Simulation summary

| Crystal | Space group | Case | Functional | Remark | Result |
|---|---|---|---|---|---|
| a-Si3N4 (NH2 areal density = 4.3 nm⁻², NH areal density = 4.3 nm⁻²) | - | etch step (*N)2(*NH)Si(NH2) + HF(g) + H2O(g) → (*N)2SiF(NH2)···*NH2 + H2O(g) (HF adding across the Si-N back bond (to *NH), with H2O as the proton's relay), at the Si (initially N 1.71/1.71/1.81/1.85 Å), 1.16 nm² cell area | r²SCAN+rVV10 | not checked against measurements; one patch of a glass that a learned potential made; one site of one small amorphous model; the surface is metastable, as it has a lower form | co-adsorption energy of both molecules before reaction (negative if bound) -1.74 eV |
| monoclinic HfO2(010) between W(110) electrodes | - | O atom (bonded to 4 Hf at 2.15 to 2.74 Å; 2.0 Å from the defect's centre; 3.9 Å into the monoclinic HfO2(010) from the electrode's outer plane) at an O vacancy (4.4 Å into the monoclinic HfO2(010) from the electrode's outer plane) in a stack | r²SCAN ΔSCF | atoms' shifts narrowly missed their lab check; one small model of the interface; a lower structure may be missing | core-level O 1s binding-energy shift (relative to the same atom without the defect) 0.30 eV |
| Ir_Zr defect 1.1 Å beneath the Si-terminated (021) surface of ZrSi2 | - | in the c < a < b setting | r²SCAN+rVV10 on rescaled rev-vdW-DF2 geometries | the same calculation in rev-vdW-DF2 missed its lab check on pure metals | substitution energy (Ir taken from solid Ir, Zr returned to solid Zr) 1.21 eV; segregation energy (from the like site 4.6 Å deep, negative if this site is favored) -1.77 eV |
| interstitial H at the coincidence interface of tetragonal MoSi2(110) with Ti(0001) | - | 0.71 nm² of interface per solute atom, supercell with 4:9 surface cells, rotation angle 0.1°, in-plane strains in Ti of 2.8% and 2.5% | r²SCAN | this method missed its lab check; an idealized interface, with no sites tried inside the Ti; the conductor would break within itself first | Rice-Wang change in the work of separation per solute atom (negative if embrittling) (solute on the MoSi2 fracture surface) 0.50 eV; change in the work of separation per area (solute on the MoSi2 fracture surface) 0.11 J/m² |
| rearranged form of amorphous Al2O3 with OH, then modified (added HF: 1.8 per nm²) | - | recoil ejection of AlF2 from the surface, kick along the outward normal to the group AlF2 as a whole, which has 2 Al-O bonds to the surface and whose Al lies 1.68 Å below the highest atom, 1.11 nm² cell at 0 K, one trajectory after a recoil of 18.77 eV, the departing fragment being the kicked atoms with any ligands that hung on them, less any that have broken away | r²SCAN molecular dynamics | may be off, as the trajectory didn't conserve energy well; a learned potential made the glass | force pulling the departing fragment back (at 62.96 fs) 3.60 eV/Å; force pulling the departing fragment back (at 76.46 fs) 3.44 eV/Å; force pulling the departing fragment back (at 94.43 fs) 3.38 eV/Å; force pulling the departing fragment back (at 141.91 fs) -1.77 eV/Å; force pulling the departing fragment back (at 256.81 fs) 1.14 eV/Å |
| cubic ordered Mg0.25Zn0.75Se | No. 215 | Pd interstitial (Pd_i), ordered alloy, at the chemical-potential limit that minimizes the defect formation energy, μ_Pd = -0.17 eV referenced to the element | r²SCAN with HSE06 band edges | a lower state may be missing; the defect may not keep this charge in a larger cell; an unsure finite-size correction; not checked against measurements | formation energy with Fermi level at valence band top (charge +3) 1.11 eV |
| gas-phase abstraction Ru(CH3)Cp(CO)2 + O → Ru(CH2)Cp(CO)2 + OH | - | - | ωB97X-D3(BJ) | - | transition-state entropy at 298 K and 1 bar (relative to the separated reactants, triplet path, step 1 of 2) -116.6 J/(mol K); zero-point contribution to the transition-state enthalpy (relative to the separated reactants, triplet path, step 1 of 2) -12.8 kJ/mol |
| the gas-phase protolysis Rh(EtCp)(CO)2 + CH3OH → Rh(CH3O)(CO)2 + EtCpH | - | EtCpH: 1-ethylcyclopentadiene | ωB97X-D3(BJ) | - | reaction entropy at 298 K and 1 bar 31.7 J/(mol K); zero-point contribution to the reaction enthalpy -3.1 kJ/mol |
| gas-phase ligand-exchange intermediate (reactants Rh(CH3)2Cl + Al(CH3)3, products Rh(CH3)3 + Al(CH3)2Cl) | - | singlet state, old and new bonds both present | ωB97X-D3(BJ) | - | Al-Cl distance (bond that the reaction forms) 2.19 Å; Al-Cl Mayer bond order (bond that the reaction forms) 0.81 |
| the product complex of the gas-phase abstraction NiCl2 + SiCl3 → NiCl + SiCl4 | - | doublet | PW6B95-D3(BJ)//ωB97X-D3(BJ) | not checked against measurements | enthalpy at 298 K relative to the separated reactants -186.8 kJ/mol |
| the gas-phase protolysis WO(OH)2Cl2 + H2O → WO(OH)3Cl + HCl | - | - | r²SCAN-D4//ωB97X-D3(BJ) | the same calculation in ωB97M-V missed its lab check on transition metals' reaction enthalpies | reaction enthalpy at 298 K 12.5 kJ/mol |
| fluorinated wurtzite ZnO(10-10) slab, 11.9 F per nm² | - | Si atom (in H2ISi; bonded to 2 H and I, and to F of the surface) of reacted SiH2I2 (split into FH2ISi (with F from the slab, with no bond to the surface) and I (on Zn)), adsorption density 0.75 nm⁻² | r²SCAN on r²SCAN+rVV10 geometries | the surface is metastable, as it has a lower form; other products may be lower | Bader charge of Si (ground state) 2.69 e; Bader charge of Si (with the core hole, counting its charge) 1.77 e; adsorbate's gain of Bader electrons with the core hole (which overstates the charge transfer) 0.23 |
| amorphous In-Ga oxide (In:Ga = 1:2) | - | O atom (neighbours Ga at 1.86 Å (which has 4 O), Ga at 1.86 Å (4 O), In at 2.19 Å (5 O); 3.72 Å from the defect) at an O vacancy (charge 0; the missing O was bonded to 1 In and 2 Ga; nearest metals Ga at 1.6 Å, In at 1.7 Å, Ga at 1.9 Å, Ga at 3.0 Å and Ga at 3.4 Å) | HSE06 on r²SCAN geometries | such values missed their lab check; a learned potential made the glass | quadrupole coupling C_Q of ¹⁷O 5.13 MHz; field-gradient asymmetry η 0.58 |
| polar orthorhombic (Pca21) Hf0.5Zr0.5O2 with Mg on 6.25% of the cation sites and Ta on 12.5% of the cation sites | - | stress-free, one quasi-random Hf13Zr13Ta4Mg2O64 cell, uniform polarization reversal with oxygen crossing the cation planes, through Pbcm | DFT-LDA | not checked against measurements | switching barrier 152.1 meV per formula unit; energy of the reversed state relative to the start, with the dopants left in place 4.0 meV per formula unit; spontaneous polarization (half the charge switched along c) 68.7 μC/cm² |
| baddeleyite-type HfO2 | - | Ba–S complex (Ba_Hf–S_O), charge +1, spin 1/2, on the O site with 3 Hf at a mean 2.08 Å, about C1 symmetry, nucleus: Ba with 7 O at 2.34 to 3.36 Å and 1 S at 2.84 Å, part of the defect, 2.84 Å from the atom with the most spin | DD-PBE0 on HSE06 geometries | this charge is never the stable one; the sign means little, as η is near 1 | quadrupole coupling eQVzz/h of ¹³⁷Ba -137 MHz |
| SiCl3CH3 adsorbed on the Co(0001) surface | - | - | rev-vdW-DF2 | - | zero-point energy change on adsorption 0 eV; net Bader charge on the adsorbate -0.04 e; work function change on adsorption (one adsorbate per 0.85 nm²) -0.60 eV; highest harmonic wavenumber of the adsorbate 3036 cm-1 |